1. ZB GaAs, chlorine substituting for arsenic, charge +1, spin 1/2, about C3v symmetry, nucleus: Cl with 3 Ga at 2.58 to 2.60 Å, part of the defect, 3.04 Å from the atom with the most spin: PBEsol on HSE06 geometries (remark: this charge is never the stable one) quadrupolar coupling constant CQ of chlorine-35 20.0 MHz, integrated spin magnetization in the atom's Voronoi volume 0.065 electrons
2. antipolar orthorhombic Pbca ZrO₂ with an yttrium cation fraction of 6.25% and a compensating oxygen-vacancy concentration of 1.56% of O sites, no applied stress, one SQS realization with cell contents Zr₃₀Y₂O₆₃: HSE06 on r2SCAN+rVV10 geometries (remark: not checked against measurements) total energy difference with respect to the polar Pca2_1 polymorph -2.7 meV per formula unit
3. polar orthorhombic (Pca21) ZrO2 with La on 3.12% of the cation sites, Al on 3.12% of the cation sites and compensating vacancies on 1.56% of the O sites, stress-free, one quasi-random Zr30LaAlO63 cell, single domain, axis 1 the long one and 3 along the polarization as counted from fluorite: r2SCAN+rVV10 (remark: not checked against measurements) piezoelectric modulus e33 -1.81 C/m², piezoelectric modulus e31 -1.45 C/m², piezoelectric modulus e32 -2.02 C/m², piezoelectric modulus e15 -0.20 C/m², piezoelectric modulus e24 0.59 C/m²
4. reaction SiN(C(CH3)(NCH(CH3)2))(CH(CH3)2)* → iPr-amd* + Si* on Si-terminated CoSi2(111), iPr-amd: N,N'-diisopropylacetamidinate: harmonic transition-state theory on rev-vdW-DF2 (remark: this method missed its lab check on barriers; a much lower path may exist) log10 of the forward rate constant in s⁻¹ at 200 °C -2.5, log10 of the forward rate constant in s⁻¹ at 300 °C 0.2, log10 of the forward rate constant in s⁻¹ at 400 °C 2.1, log₁₀(k_−1/s⁻¹), reverse step, per site with θ = 1 for each reacting adsorbate, T = 300 °C 4.7
5. amorphous In-Ga-Zn-O (In:Ga:Zn = 1:3:2), Ga atom (bonded to 4 O; 3.06 Å from the defect) at an O vacancy holding two H (charge +2; as one H on metal and a hydroxyl; the missing O was bonded to 2 In and 1 Ga; nearest metals Ga at 1.9 Å, In at 2.1 Å, In at 2.2 Å, Ga at 3.2 Å and Ga at 3.2 Å): LAK on r2SCAN geometries (remark: such values missed their lab check; a learned potential made the glass) ⁷¹Ga quadrupole coupling C_Q (eQV_zz/h) 23.3 MHz
6. β-Si₃N₄(0001) covered with NH₂ (6.0 nm⁻²) and NH (6.0 nm⁻²), band of the antisymmetric N-H stretch of NH2 bonded to Si (one mode per cell) at the reacting site after the step Mo(CO)6 → Mo(CO)5* + CO, slab model with a cell area of 1.5 nm²: PBEsol (remark: such values missed their lab check in r2SCAN+rVV10; the product may have lower forms) ν̃_harm 3489 cm⁻¹
7. ferroelectric orthorhombic (Pca2_1) Hf₀.₅Zr₀.₅O₂(001) sandwiched between short-circuited Si-terminated CoSi₂(001) electrodes, monodomain ordered-alloy film 10 cation layers thick, fluorite-type CoSi₂ strained into registry with it, atomically sharp interfaces, cubic fluorite taken as zero polarization: RPBE on r2SCAN+rVV10 geometries (remark: not checked against measurements; the electrode is strained by up to 5.1%) out-of-plane electric field Ez inside the film (negative if antiparallel to P) -0.2 MV/cm
8. bare Mo(110) substrate, ordered monolayer of the alkyne C10H18 (R-C≡CH → RCC* + ½ H2, R = octyl), Γ = 3.58 molecules nm⁻², 1/cell: rev-vdW-DF2 gauche defect count of the molecular tails 0 per cell, average number of molecule–surface bonds 6 per molecule, avg. bond length, adsorbate C to substrate Mo 2.21 Å
9. interstitial H in amorphous Ga-Zn oxide (Ga:Zn = 5:1), 174-atom sample no. 1, Fermi level at the conduction band minimum, against ½H2: r2SCAN (remark: a learned potential made the glass; not checked against measurements) min. E_f over sites (charge state +1) -0.77 eV, lowest formation energy over sites at charge -1, considering only hydride configurations at -1 0.52 eV
10. Si(100)-(2×1), with one H on each dimer atom, then modified (H replaced by Cl: 3.4 per nm²), recoil ejection of Cl from the surface, kick along the outward normal to the Cl atom, which has 1 Cl-Si bond to the surface and is outermost, 1.18 nm² cell at 0 K: r2SCAN Cl–Si bond length to the surface before the recoil 2.07 Å, net Bader charge of the kicked chlorine atom prior to recoil -0.75 e
11. bixbyite In₂O₃ (No. 206), oxygen divacancy, charge state +2: r2SCAN (remark: the vacancy's electrons may be shared out unevenly) net Bader charge of one indium atom located 1.4 Å from the centre of the defect 0.94 e, average net Bader charge of 4 indium atoms at a distance of 3.0 Å from the defect centre 1.83 e, net Bader charge of one oxygen atom located 3.1 Å from the centre of the defect -1.27 e, average net Bader charge of 2 oxygen atoms at a distance of 3.2 Å from the defect centre -1.27 e, average net Bader charge of 2 oxygen atoms at a distance of 3.3 Å from the defect centre -1.27 e, average net Bader charge of 2 indium atoms at a distance of 3.7 Å from the defect centre 1.85 e
12. gaseous MoO(Me-amd), name: (N,N'-dimethylacetamidinato)oxomolybdenum: r2SCAN-D4//ωB97X-D3(BJ) (remark: not checked against measurements; a ground state's spin is unsure) adiabatic electron affinity 0.25 eV, first VDE of the corresponding monoanion 0.28 eV
13. amorphous In-Ga-Zn-O (In:Ga:Zn = 2:1:1), O atom (bonded to 3 In and 1 Zn; 3.30 Å from the defect) at an O vacancy (charge +2; the missing O was bonded to 1 In, 1 Ga and 2 Zn; nearest metals Zn at 1.9 Å, Ga at 2.0 Å, In at 2.0 Å, Zn at 2.7 Å and Zn at 3.7 Å): r2SCAN (remark: such values missed their lab check; a learned potential made the glass; includes a lasting rearrangement of the glass) ¹⁷O quadrupolar coupling constant C_Q 1.75 MHz, EFG asymmetry parameter η 0.51
14. AlMe3 adsorbed on GaN(0001), with NH2 on three in four of the top Ga atoms and NH3 on the rest, coverage 0.95 per nm², intact: rev-vdW-DF2//r2SCAN+rVV10 (remark: not checked against measurements; the slab has an unscreened polarization field) adsorption energy relative to ½ Al2Me6 -0.47 eV
15. aqueous cleavage of the Si-O bond of Si(CH3)3-OSi(OH)3 (a cluster model of a silylated oxide or low-k film) by NH2OH (by its O), 3 extra explicit H2O, [etchant] = 1 M, direct route, no adduct: ωB97M-V/C-PCM//B3LYP-D4 (remark: this method missed its lab check; a lower path may exist) Gibbs energy of activation at 25 °C taken as the largest increase from the reactants or any preceding minimum 145.4 kJ/mol, log10(k_Eyring/s⁻¹) per bond at 25 °C with 1 mol/L etchant -12.7
16. amorphous Si3N4 with 4.3 NH2 and 4.3 NH per nm² versus amorphous SiO2 with 4.1 OH per nm², initial uptake of HfCl4 after the inhibitor bis(dimethylamino)dimethylsilane (100 Pa; a full layer wherever it stays), precursor at 10 Pa: transition-state theory on optB88-vdW//r2SCAN+rVV10 (no better than guessing on published processes) (remark: r2SCAN+rVV10 missed its lab check on sticking probabilities; first steps on ideal surfaces, not a film's selectivity; one patch of a glass that a learned potential made; the slab has a lower form; this approach missed its lab check on selectivity; uptake on Si3N4 may be too high; uptake on SiO2 is rough) log10 of the uptake rate ratio of Si₃N₄ to SiO₂ at 150 °C 0.0, log10 of the uptake rate ratio of Si₃N₄ to SiO₂ at 250 °C 0.4, log10 of the uptake rate ratio of Si₃N₄ to SiO₂ at 350 °C 0.9
17. cubic Au (No. 225), Pd substituting for Au at the unstable stacking fault for 1/6[112̄] slip on (111): PBEsol on r2SCAN geometries (remark: not checked against measurements) E_seg at the site nearest the fault plane, negative for binding 0.079 eV, ΔE_seg (most favorable site near the fault, negative = segregation favored) 0.008 eV
18. HNMe2 adsorbed on 4H-SiC(0001), with one OH on each top Si atom, coverage 1.02 per nm², intact: r2SCAN+rVV10 (remark: an idealized termination) adsorbate net charge from Bader analysis 0.11 e, vacuum level shift ΔE_vac due to adsorption -0.61 eV
19. cubic AlP (No. 216), Ge_P at the (111) intrinsic stacking fault, charge state -1: r2SCAN (VASP) Bader charge on Ge at the site closest to the fault plane -2.3 e, d_min(Ge–Al) at the site closest to the fault plane 2.390 Å, Ge off-site displacement (site nearest the fault plane) 0.00 Å, Bader charge of Ge far from the fault -2.3 e, d_min(Ge–Al) far from the fault 2.387 Å, Ge off-site displacement (far from the fault plane) 0.00 Å
20. the gas-phase dissociative ionization e⁻ + Nb(NtBu)Cl2 → NbCl2 + NtBu⁺ (rearranged) + 2 e⁻: PBE0-D3(BJ)//ωB97X-D3(BJ) (remark: not checked against measurements) thermodynamic threshold (T = 0 K) 11.14 eV
21. model native oxide of Cu: Cu₂O(100), bridging OH coverage 5.6 per nm², dicarbonyl(cyclopentadienyl)cobalt adsorbed, A = 1.43 nm², P = 10 Pa: transition-state theory on r2SCAN+rVV10 (remark: not checked against measurements) log10 of the equilibrium fractional coverage of the molecular (non-dissociated) precursor state at 250 °C, ignoring its reactions -6.3
22. reaction H2O* + O* → 2 OH* on Ru/Si-terminated CsCl-type RuSi(110): harmonic transition-state theory on optB88-vdW//rev-vdW-DF2 (remark: the same calculation in rev-vdW-DF2 missed its lab check on barriers) lg(kf/s⁻¹) at 200 °C, site-normalised, unit coverages 9.5, lg(kf/s⁻¹) at 300 °C, site-normalised, unit coverages 9.8, lg(kf/s⁻¹) at 400 °C, site-normalised, unit coverages 10.0, log₁₀(k_−1/s⁻¹), reverse step, per site with θ = 1 for each reacting adsorbate, T = 300 °C 6.0
23. aqueous oxidation of the Si-H bond of Si(BH3⁻)(SiH3)(OH)-H (a cluster model of silicon with boron) by peracetic acid, single-step oxidation in 1 M etchant, 3 extra water molecules treated explicitly: ωB97M-V/SMD//B3LYP-D4 (remark: this method missed its lab check; the change with temperature is unreliable; B3LYP-D4 and ωB97M-V disagree, so the saddle may be misplaced) Gibbs energy of activation at 80 °C taken as the largest increase from the reactants or any preceding minimum 114.5 kJ/mol, log10(k_Eyring/s⁻¹) per bond at 80 °C with 1 mol/L etchant -4.1
24. reaction Rh(EtCp)(cod)* + O* → Rh(EtCp)* + cyclo[CH(O)CH2CH2CHCHCH2CH2CH]* on Rh(111), cod: 1,5-cyclooctadiene: RPBE//rev-vdW-DF2 (remark: this method puts whole depositions too far uphill) reaction energy at infinite separation of the adsorbed species -0.07 eV
25. Cu in place of Al at the Σ = 9 (221) symmetric tilt grain boundary (tilt axis [11̄0]) in CsCl-type NiAl, solute coverage of one atom per 0.74 nm²: r2SCAN (remark: not checked against measurements; the cut leaves faces that lie above the crystal's plain ones) Rice-Wang ΔW_sep per solute, most favorable free-surface site on either side of the fracture (< 0 embrittling) -0.05 eV, change in work of separation per unit area (solute at its most stable site on either fracture surface) -0.01 J/m^2, surface segregation energy from a substitutional site in bulk NiAl, solute at its most stable site on either fracture surface (negative if bound) -0.17 eV
26. amorphous In-Ga-Zn-O (In:Ga:Zn = 1:3:6), O atom (bonded to 2 In and 2 Zn; to 2 In and 1 Zn without the defect; 3.47 Å from the defect) at interstitial H (charge +1; as a hydroxyl; nearest metals Ga at 2.3 Å, Zn at 2.5 Å, In at 2.6 Å, In at 2.9 Å and Ga at 2.9 Å): HSE06 on r2SCAN geometries (remark: such values missed their lab check; a learned potential made the glass) ¹⁷O quadrupolar coupling constant C_Q -2.86 MHz
27. NO(ads) on surface-fluorinated monoclinic-phase HfO₂(1̄11) with 18.3 F per 100 Å², undissociated, 0.76 molecules/nm²: r2SCAN+rVV10 (remark: the surface is metastable, as it has a lower form) adsorbate net charge from Bader analysis 0.06 e, vacuum level shift ΔE_vac due to adsorption -0.26 eV, adsorbate spin magnetic moment from Hirshfeld partitioning (absolute value) 0.89 μB
28. gas-phase dissociative electron attachment e⁻ + MgH(vinyl) → Mg(vinyl)⁻ + H: CCSD(T)//ωB97X-D3(BJ) (remark: not checked against measurements) thermodynamic threshold (T = 0 K) 1.94 eV
29. amorphous SiO₂ with 4.1×10¹⁴ OH/cm², reaction O-[C5H13O2Si]* + MoO2Cl2 → O-MoOCl2(O[C5H13O2Si])* at a full inhibitor layer of trimethoxy(propyl)silane (bound by Si(nPr)(OMe)3 + H* → SiC5H13O2* + CH4O; 2.8 per nm²), 1.45 nm² periodic slab model: optB88-vdW//r2SCAN+rVV10 (remark: not checked against measurements; one patch of a glass that a learned potential made; the slab has a lower form) ETS relative to the separated reactants 0.75 eV, activation barrier from the adsorbed state 1.25 eV, reaction energy with the products still adsorbed, referenced to the separated reactants -0.30 eV
30. the aqueous cleavage of the Ge-Ge bond of Ge(GeH3)(OH)2-GeH3 (a cluster model of germanium) by H3PO4, 3 further explicit waters, etchant at 1 mol/L, associative path: ωB97M-V/SMD//B3LYP-D4 (remark: this method missed its lab check; ωB97M-V's barriers for Ge and SiGe are far above those from measured etch rates) gas-phase electronic contribution to the activation free energy at 25 °C -20.4 kJ/mol, continuum solvation contribution to the Gibbs energy of activation at 25 °C 93.0 kJ/mol, zero-point component ΔE_ZPE of the Gibbs activation energy at 25 °C 5.1 kJ/mol, thermal enthalpy correction to ΔG‡ (excluding ZPE) at 25 °C -6.5 kJ/mol, -TΔS term in the Gibbs free energy barrier at 25 °C 72.0 kJ/mol
31. gas-phase reaction MoCl5(thf) → MoCl5 + THF, thf: tetrahydrofuran: r2SCAN-D4//PBE0-D3(BJ) (remark: this method missed its lab check) bond dissociation enthalpy (BDE) at 298 K 83.5 kJ/mol
32. SiH₂Cl₂ adsorbed on the (110) facet of Mo₃Si with Si as the terminating layer: detailed balance with unit sticking on RPBE//rev-vdW-DF2 (remark: the same calculation in rev-vdW-DF2 missed its lab check on binding energies; some starts fell apart, so it may be short-lived) log₁₀ of the desorption rate coefficient in s⁻¹ at 200 °C 9.3, log₁₀ of the desorption rate coefficient in s⁻¹ at 300 °C 10.6, log₁₀ of the desorption rate coefficient in s⁻¹ at 400 °C 11.5